First-principles data

HSE predicts that Ga at the Al position paired with La at the Al position ($\mathrm{Ga_{Al}}$–$\mathrm{La_{Al}}$) in α-alumina (charge +2, spin 1, about C1 symmetry, nucleus: O with 3 Al at 1.87 to 1.99 Å, with the most spin) has a ¹⁷O A$_{iso}$ of -25.6 MHz, a uniaxial hyperfine constant b of the oxygen-17 nucleus (A∥ = a + 2b) of -50.1 MHz, a ¹⁷O quadrupolar coupling constant C$_{Q}$ of -10.1 MHz, an asymmetry parameter η of 0.28, a site spin magnetisation (Voronoi-cell integration) of 0.616 electrons and a site-projected net spin of s character (PAW sphere) of 0.011 electrons.
B3LYP-D4/C-PCM predicts that the aqueous cleavage of the Zn-O bond of Zn(OH)(H2O)2-OIn(OH)2(H2O) (a cluster model of an oxide of In, Ga, Zn or Sn, such as IGZO or ITO) by H2O2 (keeping its O-O bond) (microsolvated by 3 extra waters, 1 mol/L etchant, metal binds the entering ligand first) (remark: this method missed its lab check; the metal has fewer neighbors than in many solids, so may react far more easily than its film; the metal may hold too few waters; ωB97M-V's barriers on metals are below measured ones; forms with a further bridge, which can be much lower, were left out) has a Gibbs free energy increase at 25 °C between the two points that define the ωB97M-V barrier of 30.3 kJ/mol.
RPBE//r2SCAN+rVV10 gives the reaction O-Zr(NMe2)3* → O-ZrH(NMe2)2* + MeN=CH2 (β-hydride elimination; following O-H* + Zr(NMe2)4 → O-Zr(NMe2)3* + HNMe2; the grafted Zr is bonded to two O of the surface) on hydroxylated monoclinic ZrO2(-111), with 4.5 bridging OH per nm² (1.33 nm² cell) (remark: not checked against measurements) a ΔE$_{rxn}$ (to separated products) of 1.86 eV, a reaction energy to the separated products, at the best site found of 1.05 eV, a surface reaction energy before desorption of the gaseous product of 1.81 eV and an energy required to desorb the gaseous product of 0.05 eV.
rev-vdW-DF2//r2SCAN+rVV10 gives the reaction Zr* + 4 F* + 4 H2(g) → Zr vacancy + ZrH4(g) + 4 HF(g) at a top Zr atom (originally bonded to 6 F) on β-ZrF$_{4}$ (-111) surface (1.80 nm² slab cell) (remark: r2SCAN+rVV10 missed its lab check on which materials etch) an overall ΔE per removed atom of 11.58 eV.
HSE06 on r2SCAN geometries predicts that an O atom (bonded to 3 Ga at 1.84 to 1.95 Å) in a-Ga-Zn-O (cation ratio Ga:Zn = 5:1) (sample 5, generated by quenching, no defect introduced) (remark: such values missed their lab check; a learned potential made the glass) has a ¹⁷O C_Q of 6.24 MHz.
PBEsol ΔSCF on r2SCAN+rVV10 geometries predicts that an In atom (in C2H6In; bonded to 2 C, and to O of the surface) of the adsorbed product of the step O-H* + InMe3 → O-InMe2* + CH4 on dimer-reconstructed Si$_{0.5}$Ge$_{0.5}$(100) bearing OH on Si and H on Ge in all dimers, in an alternating left-right pattern along the row (adsorbate coverage of 0.82 per nm²) (remark: not checked against measurements; one random arrangement of the alloy; the product may have lower forms) has an In 3d5/2 binding energy shift relative to In bonded to 3 C in gas-phase trimethylindium of -1.04 eV.
r²SCAN gives an O atom (bonded to 4 In; 3.10 Å from the defect) at an O vacancy holding one H (charge +1; as H on metal; the missing O was bonded to 4 In; nearest metals In at 2.0 Å, In at 2.4 Å, In at 2.5 Å, In at 2.6 Å and In at 3.4 Å) in glassy In$_{2}$O$_{3}$ (remark: such values missed their lab check; a learned potential made the glass) a ¹⁷O C_Q of -1.74 MHz and an electric field gradient asymmetry parameter of 0.60.
r2SCAN+rVV10 predicts that the reaction Ga(Me2amd)2* + F* → Ga vacancy + GaF(Me2amd)2(g) (Me2amd = N,N'-dimethylacetamidinate) at a top Ga atom (originally bonded to 5 F) on amorphous-state GaF$_{3}$ (1.39 nm² slab cell) (remark: not checked against measurements; one site of one small amorphous model) has a desorption energy (E$_{des}$) of the etch product of 3.74 eV.
r²SCAN predicts that the recoil ejection of O from the surface of bare amorphous InGaZnO4 (kick along the outward normal to the O atom, which has 2 O-Ga bonds to the surface and lies 0.38 Å below the highest atom, 1.16 nm² cell at 0 K) (remark: a learned potential made the glass) has a mean length of its O–Ga bonds with the surface prior to the kick of 1.83 Å, an atoms-in-molecules (AIM) charge on the kicked O before the impulse of -1.18 e and a pre-recoil average Bader net charge of the gallium atoms bonded to it of 1.85 e.
HSE predicts that Cr on Mg's site in Mg3CdTe4 (P-43m) (an ordered alloy) (remark: this method missed its lab check on levels) has a FWHM at 300 K of the luminescence from hole capture by a centre of charge -1 of 0.25 eV.
rev-vdW-DF2 gives substitutional Sc at the Co site 0.2 Å below the Al/Co-terminated CoAl(110) surface (scandium relaxes away from the ideal site) a signed vertical distance of Sc above the clean slab's top atoms of 0.74 Å, a Sc off-centering distance of 0.94 Å, a shortest d(Sc–Al) of 2.72 Å, a shortest d(Sc–Co) of 2.89 Å, an atoms-in-molecules (AIM) charge of scandium of 1.18 e and a largest shift in a host atom's position of 0.20 Å.
ωB97X-D3(BJ) gives the product complex of the gas-phase I/acac exchange between Pt(acac)2 and SiH$_{2}$I$_{2}$, giving Pt(acac)I + SiH$_{2}$IOC(CH$_{3}$)(CHC(CH$_{3}$)(O)) (singlet; acac: acetylacetonate) a Si–O distance (bond formed in the reaction) of 1.72 Å and a Si–O Mayer BO (bond made in the reaction) of 1.84.
LAK ΔSCF on r2SCAN geometries predicts that an O atom (neighbours Ga at 1.85 Å (which has 4 O), Ga at 1.90 Å (4 O), Zn at 1.94 Å (4 O); 2.88 Å from the defect) at an O vacancy (charge +2; the missing O was bonded to 1 Ga and 3 Zn; nearest metals Zn at 2.1 Å, Ga at 2.3 Å, Zn at 2.5 Å, Zn at 2.7 Å and Zn at 2.9 Å) in a-Ga-Zn-O (cation ratio Ga:Zn = 1:2) (remark: not checked against measurements; a learned potential made the glass; includes a lasting rearrangement of the glass; without the cell's charged background, about 0.2 eV higher per unit of positive charge) has an O 1s chemical shift in binding energy, referenced to the average of all O sites in the defect-free film of 0.86 eV.
RPBE predicts that tetragonal Lu$_{2}$Au$_{2}$In (P4/mbm, #127) (remark: not checked against measurements; the phonons aren't converged; the lattice has imaginary phonons at 295 K in one or more functionals) has a λ$_{e}$-ph of 0.507, a transport e-ph coupling strength in the a direction, λ$_{tr}$,a of 0.524, a transport electron-phonon coupling constant λ$_{tr}$ along c of 0.684 and an ω$_{ln}$ (log-averaged phonon frequency) of 6.21 meV.
B3LYP-D4/C-PCM gives the Si–Ge bond-breaking reaction in the etching of SiGe by aqueous HF$_{2}$⁻ with NH$_{4}$⁺, modeled by the SiH$_{3}$-GeH$_{3}$ cluster (extra explicit H2O: 3, etchant: 1 mol/L, preassociated, mechanism: associative) (remark: this method missed its lab check; rough, as its top isn't a saddle; ωB97M-V's barriers for Ge and SiGe are far above those from measured etch rates) a Gibbs free energy increase at 25 °C between the two points that define the ωB97M-V barrier of 97.7 kJ/mol.
ωB97M-V//ωB97X-D3(BJ) gives the gas-phase dissociation VHEt3⁻ → VEt3 + H⁻ (remark: not checked against measurements) an energy of dissociation at 0 K of 3.08 eV.
HSE06//r2SCAN+rVV10 predicts that the reaction 1/2 S2(g) → S(surface) on initially bare Si(100), with buckled dimers (p(2×2)), after adsorbing 0.8 S per nm² (1.18 nm² cell) (remark: r2SCAN+rVV10 missed its lab check on metals) has a cumulative average reaction energy up to this coverage, starting from zero of -2.45 eV.
r2SCAN+rVV10 predicts that the etch step (*Ge)2GeBr2 + Br(g) → (*Ge)GeBr3 + *Ge• (Br• breaking the Ge-Ge back bond; once the site has reacted with 1 HBr) on (2×1) Ge(100) with H on every dimer atom, one each (1.28 nm² slab cell) (remark: not checked against measurements; the path was followed in a higher electronic state; without the halogen atom's spin-orbit coupling) has an energy of the product relative to the separated reactants of -1.34 eV.
PBEsol + Kubo-Greenwood predicts that W randomly substituted for Al in tetragonal copper dialuminide (CuAl$_{2}$) (I4/mcm, #140) (Al-site fraction 18%, overall site fraction 11.9/100, no phonons, direction-averaged) (remark: a cell changed shape, which a film might not allow) has a residual (zero-temperature) resistivity of 120 micro-ohm cm and a concentration-normalised residual resistivity of the defects of 10 μΩ cm per % of sites.
r2SCAN with half a core hole gives an O atom (neighbours Zn at 1.86 Å (which has 4 O), In at 2.08 Å (6 O), In at 2.14 Å (4 O); 2.7 Å from the defect) at an O vacancy (charge 0; the missing O was bonded to 2 In, 1 Ga and 1 Zn; nearest metals In at 1.4 Å, Ga at 1.7 Å, In at 2.5 Å, Zn at 2.6 Å and In at 3.5 Å) in In-Ga-Zn oxide (amorphous, 10:1:1 metal atomic ratio) (1 eV smearing, energy calibration from the experimental ZnO peak position) (remark: not checked against measurements; a learned potential made the glass) a cross section at the 1st of 3 maxima in the O K-edge NEXAFS spectrum of 0.97 Mb, an oxygen K-edge photoabsorption cross section at peak 2 of 3 of 0.95 Mb and an O K-edge NEXAFS cross section at the 3rd of 3 maxima of 0.77 Mb.
r2SCAN with HSE06 band edges predicts that a N interstitial defect ($\mathrm{N_{i}}$) in rhombohedral barium titanate (R3m, #160) (remark: a lower state may be missing; the host's gap is unsure) has a (3+/2+) defect level above the top of the valence band of 1.45 eV, a (3+/2+) defect level below the bottom of the conduction band of 2.51 eV, a (2+/0) defect level above the top of the valence band of 1.84 eV, a (2+/0) defect level below the bottom of the conduction band of 2.12 eV, a (0/−) defect level above the top of the valence band of 2.63 eV and a (0/−) defect level below the bottom of the conduction band of 1.33 eV.
r²SCAN predicts that a Zn atom (with a share of the trapped electrons; neighbours O at 2.05, 2.08 and 2.34 Å; H at 2.16 Å; nearest metal Zn at 2.52 Å; 1.7 Å from the defect) at an O vacancy holding one H (charge -1; as H on metal; the missing O was bonded to 1 In and 3 Zn; nearest metals Zn at 1.7 Å, Zn at 1.9 Å, In at 2.1 Å, Zn at 2.6 Å and Zn at 2.9 Å) in a-In-Zn-O (cation ratio In:Zn = 1:5) (remark: not checked against measurements; a learned potential made the glass; it may ionize in a larger cell; metals trap two of the electrons, and in HSE06 such forms are almost never as stable as charge +1; without the cell's charged background, about 0.2 eV higher per unit of positive charge; with the core hole its sign may differ) has an initial-state contribution to the Zn 1s binding energy shift from the average over Zn atoms in the defect-free film of 0.62 eV and a Zn 1s binding energy shift in the initial-state approximation, relative to the same atom without the defect of -0.26 eV.
ωB97M-V//ωB97X-D3(BJ) gives the gas-phase ligand exchange Sc(MeCp)3 + Al(CH3)3 → Sc(MeCp)2(CH3) + Al(MeCp)(CH3)2 (remark: not checked against measurements) a heat of reaction ΔH at 298 K of 47.7 kJ/mol, a molar Gibbs energy change on reaction at 100 °C and a pressure of 1 bar of 37.3 kJ/mol, a molar Gibbs energy change on reaction at 200 °C and a pressure of 1 bar of 34.1 kJ/mol, a molar Gibbs energy change on reaction at 300 °C and a pressure of 1 bar of 30.8 kJ/mol and a molar Gibbs energy change on reaction at 400 °C and a pressure of 1 bar of 27.4 kJ/mol.
r2SCAN+rVV10 on rev-vdW-DF2 geometries predicts that an ordered monolayer of the thiol C6H5F9S (R-SH → RS* + ½ H2, R = 1H,1H,2H,2H-perfluorohexyl) on pristine RuAl(110) (coverage 3.19 molecules nm⁻², 2 per surface cell) (remark: not checked against measurements; r2SCAN+rVV10's magnetism here may be an artefact) has a ΔE$_{rxn}$ per molecule (vs uncoated surface + gas, negative if favourable) of -2.86 eV and a work function of the surface without the monolayer of 4.82 eV.